Relaxed structures from a DFT study of an adatom of Cl on the S face on free-standing monolayer MoSSe (Janus 2H)

They can include metastable forms and reference structures, such as a clean host or a free molecule. Learned potentials proposed many of the starting structures, and made any amorphous part.

A slab (ClMo36S36Se36, charge +1), relaxed in rev-vdW-DF2:
109
Lattice="19.416 0 0 -9.708 16.8147 0 0 0 19" pbc="T T F"
Se 3.246 1.868 6.92
Se 6.476 1.869 6.91
Se 9.708 1.869 6.905
Se 12.94 1.869 6.91
Se 16.17 1.868 6.919
Se -1.623 4.679 6.919
Se 1.623 4.679 6.92
Se 4.855 4.671 6.916
Se 8.091 4.672 6.905
Se 11.326 4.673 6.905
Se 14.561 4.671 6.916
Se -3.239 7.476 6.91
Se 0 7.472 6.915
Se 3.239 7.476 6.91
Se 6.474 7.473 6.905
Se 9.708 7.473 6.903
Se 12.942 7.473 6.905
Se -4.855 10.275 6.905
Se -1.618 10.275 6.907
Se 1.618 10.275 6.907
Se 4.855 10.275 6.905
Se 8.091 10.274 6.905
Se 11.325 10.274 6.905
Se -6.471 13.074 6.91
Se -3.237 13.078 6.907
Se 0 13.078 6.906
Se 3.237 13.078 6.906
Se 6.471 13.074 6.91
Se 9.708 13.077 6.916
Se -8.085 15.872 6.92
Se -4.855 15.881 6.916
Se -1.618 15.881 6.907
Se 1.618 15.881 6.907
Se 4.855 15.881 6.915
Se 8.085 15.872 6.92
Se 0.001 1.868 6.968
Mo 3.237 0 8.63
Mo 6.475 0.002 8.618
Mo 9.708 0.001 8.614
Mo 12.941 0.002 8.618
Mo 16.18 0 8.629
Mo 1.664 2.829 8.644
Mo 4.865 2.801 8.626
Mo 8.094 2.806 8.615
Mo 11.323 2.805 8.615
Mo 14.551 2.801 8.626
Mo 17.753 2.829 8.643
Mo -3.24 5.615 8.626
Mo 0 5.605 8.629
Mo 3.24 5.615 8.626
Mo 6.476 5.607 8.616
Mo 9.708 5.606 8.612
Mo 12.94 5.607 8.617
Mo -1.621 8.409 8.618
Mo 1.621 8.409 8.618
Mo 4.858 8.409 8.614
Mo 8.091 8.407 8.612
Mo 11.325 8.407 8.612
Mo 14.558 8.409 8.615
Mo -3.237 11.209 8.614
Mo 0 11.209 8.614
Mo 3.237 11.209 8.614
Mo 6.473 11.205 8.615
Mo 9.708 11.205 8.617
Mo 12.943 11.205 8.615
Mo -8.083 14.003 8.626
Mo -4.854 14.009 8.618
Mo -1.618 14.012 8.614
Mo 1.618 14.012 8.614
Mo 4.854 14.009 8.618
Mo 8.083 14.003 8.626
Mo 9.708 16.762 8.644
S 0 1.868 10.036
S 9.708 1.869 10.149
S 8.095 4.674 10.149
S 11.322 4.673 10.149
S 6.477 7.476 10.149
S 9.708 7.473 10.147
S 12.94 7.476 10.149
S -4.855 10.275 10.149
S -1.619 10.279 10.15
S 1.619 10.279 10.15
S 4.855 10.275 10.149
S 8.09 10.27 10.149
S 11.326 10.27 10.149
S -3.233 13.076 10.15
S 0 13.078 10.147
S 3.234 13.076 10.149
S -1.615 15.88 10.15
S 1.615 15.88 10.15
S 3.268 1.867 10.168
S 6.487 1.868 10.154
S 12.929 1.868 10.154
S 16.149 1.867 10.168
S -1.632 4.698 10.168
S 1.632 4.699 10.168
S 4.866 4.678 10.156
S 14.551 4.677 10.156
S -3.243 7.486 10.154
S 0 7.482 10.155
S 3.243 7.486 10.154
S -6.464 13.065 10.154
S 6.464 13.066 10.154
S 9.708 13.065 10.157
S -8.073 15.854 10.168
S -4.846 15.876 10.155
S 4.847 15.877 10.155
S 8.073 15.854 10.168
Cl 0.003 1.868 12.097

A slab (ClMo36S36Se36, net moment 1 μB), relaxed in rev-vdW-DF2:
109
Lattice="19.416 0 0 -9.708 16.8147 0 0 0 19" pbc="T T F"
Se -0.001 1.871 6.702
Se 3.237 1.871 6.702
Se 6.472 1.869 6.704
Se 9.708 1.869 6.703
Se 12.944 1.869 6.703
Se 16.18 1.869 6.704
Se -1.618 4.672 6.703
Se 1.618 4.671 6.704
Se 4.854 4.672 6.703
Se 8.09 4.671 6.702
Se 11.326 4.671 6.702
Se 14.562 4.671 6.702
Se -3.236 7.474 6.703
Se 0 7.474 6.703
Se 3.236 7.474 6.703
Se 6.472 7.474 6.703
Se 9.708 7.473 6.703
Se 12.944 7.473 6.703
Se -4.853 10.275 6.703
Se -1.618 10.276 6.703
Se 1.618 10.276 6.704
Se 4.854 10.276 6.704
Se 8.089 10.275 6.703
Se 11.326 10.276 6.704
Se -6.471 13.077 6.703
Se -3.236 13.079 6.705
Se 0 13.078 6.704
Se 3.236 13.078 6.704
Se 6.472 13.079 6.705
Se 9.707 13.077 6.703
Se -8.09 15.881 6.697
Se -4.851 15.88 6.702
Se -1.617 15.88 6.703
Se 1.618 15.881 6.703
Se 4.853 15.881 6.703
Se 8.087 15.88 6.702
Mo 3.242 0.004 8.409
Mo 6.475 0 8.411
Mo 9.708 0.001 8.41
Mo 12.944 0.001 8.41
Mo 16.177 0 8.411
Mo 19.41 0.004 8.409
Mo -1.619 2.806 8.41
Mo 1.618 2.802 8.411
Mo 4.855 2.806 8.411
Mo 8.09 2.803 8.41
Mo 11.326 2.803 8.409
Mo 14.561 2.803 8.41
Mo -3.236 5.606 8.409
Mo 0 5.606 8.41
Mo 3.236 5.606 8.41
Mo 6.472 5.605 8.41
Mo 9.708 5.605 8.409
Mo 12.944 5.605 8.409
Mo -4.854 8.407 8.41
Mo -1.618 8.408 8.41
Mo 1.618 8.408 8.41
Mo 4.854 8.408 8.41
Mo 8.09 8.407 8.41
Mo 11.326 8.407 8.41
Mo -6.47 11.208 8.411
Mo -3.236 11.21 8.411
Mo 0 11.21 8.411
Mo 3.236 11.21 8.411
Mo 6.472 11.21 8.411
Mo 9.706 11.208 8.411
Mo -4.855 14.013 8.412
Mo -1.618 14.013 8.411
Mo 1.618 14.013 8.41
Mo 4.854 14.013 8.411
Mo 8.091 14.013 8.412
Mo 11.326 14.006 8.41
S -0.003 1.873 9.946
S 3.239 1.873 9.946
S 6.473 1.869 9.944
S 9.708 1.869 9.944
S 12.944 1.869 9.944
S 16.179 1.87 9.944
S -1.619 4.673 9.944
S 1.618 4.671 9.944
S 4.855 4.673 9.944
S 8.09 4.671 9.943
S 11.326 4.671 9.943
S 14.562 4.671 9.943
S -3.236 7.473 9.944
S 0 7.474 9.944
S 3.236 7.474 9.944
S 6.472 7.473 9.944
S 9.708 7.473 9.944
S 12.944 7.473 9.943
S -4.853 10.274 9.945
S -1.618 10.276 9.944
S 1.618 10.276 9.944
S 4.854 10.276 9.944
S 8.089 10.274 9.945
S 11.326 10.274 9.944
S -6.469 13.073 9.946
S -3.236 13.079 9.945
S 0 13.078 9.944
S 3.236 13.078 9.944
S 6.472 13.079 9.945
S 9.705 13.073 9.946
S -8.09 15.882 9.891
S -4.849 15.881 9.946
S -1.616 15.881 9.945
S 1.618 15.881 9.944
S 4.852 15.881 9.945
S 8.085 15.882 9.946
Cl -8.088 15.852 12.303

A slab (ClMo36S36Se36, charge -1), relaxed in rev-vdW-DF2:
109
Lattice="19.416 0 0 -9.708 16.8147 0 0 0 19" pbc="T T F"
Se -0.007 1.865 6.694
Se 3.234 1.866 6.7
Se 6.472 1.866 6.705
Se 9.709 1.866 6.706
Se 12.947 1.865 6.701
Se 16.187 1.865 6.695
Se -1.618 4.667 6.706
Se 1.614 4.671 6.701
Se 4.852 4.67 6.704
Se 8.09 4.669 6.705
Se 11.328 4.67 6.704
Se 14.566 4.671 6.701
Se -3.233 7.471 6.71
Se -0.002 7.472 6.71
Se 3.233 7.474 6.706
Se 6.471 7.474 6.705
Se 9.71 7.474 6.705
Se 12.947 7.474 6.706
Se -4.852 10.276 6.71
Se -1.618 10.276 6.712
Se 1.616 10.277 6.71
Se 4.852 10.278 6.706
Se 8.09 10.277 6.704
Se 11.328 10.278 6.705
Se -6.472 13.081 6.708
Se -3.235 13.078 6.711
Se 0 13.078 6.711
Se 3.236 13.081 6.709
Se 6.47 13.081 6.7
Se 9.71 13.081 6.7
Se -8.094 15.883 6.704
Se -4.856 15.88 6.708
Se -1.617 15.879 6.709
Se 1.621 15.88 6.709
Se 4.858 15.883 6.705
Se 8.089 15.888 6.693
Mo 3.233 0.001 8.411
Mo 6.471 -0.001 8.413
Mo 9.709 -0.001 8.414
Mo 12.948 0.001 8.413
Mo 16.191 0.006 8.412
Mo 19.406 0.006 8.411
Mo 1.61 2.798 8.397
Mo 4.852 2.801 8.408
Mo 8.09 2.8 8.411
Mo 11.328 2.801 8.409
Mo 14.57 2.798 8.398
Mo 17.799 2.79 8.414
Mo -3.235 5.602 8.413
Mo 0 5.602 8.413
Mo 3.234 5.604 8.409
Mo 6.471 5.604 8.41
Mo 9.709 5.604 8.41
Mo 12.947 5.604 8.409
Mo -4.852 8.407 8.415
Mo -1.618 8.407 8.417
Mo 1.616 8.407 8.415
Mo 4.852 8.408 8.412
Mo 8.09 8.408 8.41
Mo 11.328 8.409 8.411
Mo -6.471 11.212 8.414
Mo -3.235 11.21 8.417
Mo 0 11.21 8.418
Mo 3.236 11.212 8.415
Mo 6.472 11.212 8.408
Mo 9.708 11.212 8.408
Mo -8.092 14.015 8.411
Mo -4.854 14.012 8.415
Mo -1.618 14.012 8.417
Mo 1.618 14.013 8.416
Mo 4.857 14.014 8.412
Mo 8.09 14.022 8.397
S 3.226 1.87 9.942
S 6.469 1.869 9.945
S 9.711 1.869 9.945
S 12.954 1.87 9.943
S -1.618 4.661 9.947
S 1.615 4.661 9.943
S 4.851 4.669 9.941
S 8.09 4.67 9.943
S 11.329 4.669 9.942
S 14.565 4.661 9.943
S -3.235 7.469 9.949
S 0 7.469 9.949
S 3.235 7.47 9.946
S 6.472 7.473 9.943
S 9.709 7.474 9.943
S 12.945 7.471 9.945
S -4.855 10.276 9.949
S 1.619 10.276 9.949
S 4.856 10.278 9.946
S 8.09 10.279 9.942
S 11.324 10.279 9.945
S -6.476 13.081 9.947
S 3.24 13.081 9.948
S 6.479 13.086 9.942
S 9.702 13.086 9.942
S -8.099 15.886 9.945
S -4.858 15.883 9.947
S -1.618 15.882 9.948
S 1.622 15.883 9.948
S 4.864 15.886 9.947
S -0.012 1.86 9.957
S 16.194 1.86 9.958
S -1.618 10.275 9.951
S -3.237 13.079 9.951
S 0.001 13.079 9.951
S 8.091 15.895 9.956
Cl 17.8 0.933 12.307
